First-principles data

| formula | space group | functional | remark | result |
|---|---|---|---|---|
| orthorhombic SrSn(010) deposited on monoclinic SrGeO₃(100), fit 3 | - | r2SCAN+rVV10 | this method failed a lab check: work of separation | work per unit area to separate the interface into two free surfaces 0.652 J/m^2 |
| TaC(100)/1L-ZrNCl | - | r2SCAN+rVV10 with HSE06 band edges | this method failed a lab check: a barrier's change between two contacts, against spectra | ΦBn 0.0317 eV; ΦBp 2.85 eV |
| Fm-3m BaO(100) on F-43m ZnS(110), fit 2 | - | r2SCAN+rVV10 | - | work per unit area to separate the interface into two free surfaces 0.579 J/m^2; minimum distance across the interface d_min 1.91 Å; interfacial dipole -1.99 eV |
| cubic KZnF₃(110) deposited on cubic SrTiO₃(110), fit 2 | - | r2SCAN+rVV10 | - | work per unit area to separate the interface into two free surfaces 2.20 J/m^2; minimum distance across the interface d_min 1.94 Å; interfacial dipole 0.384 eV |
| Fm-3m Rb2O(111) on R-3c RhF3(01-12), fit 2 | - | r2SCAN+rVV10 with HSE06 band edges | - | band offset VBM(Rb₂O) − VBM(RhF₃) 1.24 eV; band offset CBM(Rb₂O) − CBM(RhF₃) 0.780 eV |
| monoclinic Ni₅Ge₃(100) deposited on cubic BaS(100) | - | r2SCAN+rVV10 | this method failed a lab check: work of separation | work per unit area to separate the interface into two free surfaces 1.66 J/m^2 |
| tetragonal Nb₄N₅(100) deposited on hexagonal InN(0001)B, fit 2 | - | r2SCAN+rVV10 | - | minimum distance across the interface d_min 1.83 Å; interfacial dipole -1.83 eV |
| bcc Li(111) deposited on cubic AcH₂(111) | - | r2SCAN+rVV10 | - | work per unit area to separate the interface into two free surfaces 0.948 J/m^2; minimum distance across the interface d_min 1.86 Å; work function of Li minus that of AcH₂ 0.571 eV |
| ScZr2In | I4/mmm | r²SCAN | - | density ρ 6.31 g/cm3; E_hull (compound itself excluded from the hull) 30 meV per atom; crystal binding energy relative to isolated atoms 4.75 eV/atom; electronic DOS g(EF) 0.74 per eV per atom |
| Ge/Al₀.₁₂₅Ga₀.₈₇₅As₀.₂₅P₀.₅Sb₀.₂₅ heterojunction grown on Ge(110) | - | HSE06 with spin–orbit coupling | - | band offset VBM(Ge) − VBM(Al₀.₁₂₅Ga₀.₈₇₅As₀.₂₅P₀.₅Sb₀.₂₅) 0.552 eV; calculated Eg(Ge) 0.716 eV; calculated Eg(Al₀.₁₂₅Ga₀.₈₇₅As₀.₂₅P₀.₅Sb₀.₂₅) 1.58 eV |
| tetragonal MnGa(001) deposited on cubic TaN(100) | - | r2SCAN+rVV10 | - | work per unit area to separate the interface into two free surfaces 2.70 J/m^2; minimum distance across the interface d_min 1.98 Å |
| monoclinic Sr₂B₂O₅(001)/orthorhombic YAlO₃(001) stack | - | r2SCAN+rVV10 with HSE06 band edges | - | band offset VBM(Sr₂B₂O₅) − VBM(YAlO₃) -0.231 eV; band offset CBM(Sr₂B₂O₅) − CBM(YAlO₃) -1.42 eV |